DFT results

Cu1 Ir1 Sr1 Zn1 (R3m, No. 160), Ir_Zn⁰ defect, supercell size: 32 atoms, reference: pure elements; DFT-PBEsol; energy of formation 0.3 eV
FeAl2 (Fddd), Rh substituting for Fe, 1 in 16; DFT-r2SCAN (remark: doubtful: the moment doesn't fit the electron count, so bands are partly filled on this k-mesh); net spin magnetization integrated over the cell 0.852 μB; highest spin moment of any atom 1.776 μB
Al1 Ga3 Ir4 (P4/mmm, No. 123), Al_Ga⁰ defect (site 2 of 2), supercell size: 32 atoms, reference: pure elements; r2SCAN+SOC (remark: doubtful: it includes the strain energy of another functional's geometry); energy of formation -1.2 eV
Au1 Ba1 Bi1 Se3 (P21/m, No. 11), (0 0 1) surface, t_film = 9.1 Å; DFT-PBEsol; surface formation energy 0.3 J m⁻²
dizirconium silicide (I4/mcm, No. 140), Rh_Zr defect, on 1 of 16 sublattice sites; DFT-PBEsol; D(E) averaged from about 0.4 eV below to about 0.4 eV above EF 0.626 states/eV per atom
Mn1 Ti4 Zr1 (C2/m, No. 12); DFT-HSE06; D(E) averaged from about 0.2 eV below to about 0.2 eV above EF 0.486 states/eV per atom
Al1 Mn3 (Pm-3m, No. 221); DFT-PBEsol; unit cell dimension a 3.593 Å; mass density 6.868 g/cm^3; average nearest-neighbor distance ⟨dNN⟩ 2.540 Å; mean Al–neighbor distance (12 nearest neighbors) 2.540 Å
As2 Ba3 Ca3 P4 (P-62m, No. 189); DFT-PBEsol; ΔEf -1.1 eV atom⁻¹
hafnium disilicide, (0001) film, slab thickness of about 11 Å; vdW-DF-cx; E_vac − EF 3.7 eV
SrCaCuN (Cmcm); DFT-r2SCAN; bulk modulus K 48 GPa
Au3 Ga2 Pd3 (P-62m, No. 189), Li_Pd defect, on 1 of 9 sublattice sites; DFT-PBEsol; D(E) averaged from about 0.4 eV below to about 0.4 eV above EF 0.375 states/eV per atom
Zr3TaSi2 (Fmm2); DFT-PBEsol; Debye temperature from elastic constants 463.9 K
Sb4 Te3 (C2/m, No. 12), Pb_Sb defect (site 4 of 4), on 1 of 24 sublattice sites; r2SCAN+D3(BJ) (remark: doubtful); unit cell dimension a 7.446 Å; c-axis length 28.39 Å; ΔV_atom/V_atom 0.453 %
Ag6 Ca2 Zn1 (P-3m1, No. 164); OFR2; D(E) averaged from about 0.4 eV below to about 0.4 eV above EF 0.365 states/eV per atom
Li7TaO6 (R3), Si substituting for Li (site 3 of 3), 3.57% Si; DD-r2SCANH (remark: doubtful); calculated widest gap in the density of states around EF 3.447 eV
P1 S4 Sr1 (P-1, No. 2); DFT-PBEsol; hole effective mass (harmonic mean over directions) 0.775 m_e; VRH shear modulus G 8.24 GPa; E_Hill 22.08 GPa; Poisson's ratio (Voigt–Reuss–Hill average) 0.339; longitudinal sound velocity vl (polycrystalline) 3.472 km s⁻¹